orthorhombic Rh2Zr2Mg (Immm); DFT (r2SCAN); zz component of the Mg electric-field-gradient tensor in its principal axis system 2.89 ×10²¹ V/m²; Mg quadrupolar asymmetry parameter η_Q 0.67; magnitude of the Mg quadrupole coupling constant 13.9 MHz; highest Mg NQR frequency 3.88 MHz; zz component of the Zr electric-field-gradient tensor in its principal axis system -0.51 ×10²¹ V/m²; Zr quadrupolar asymmetry parameter η_Q 0.52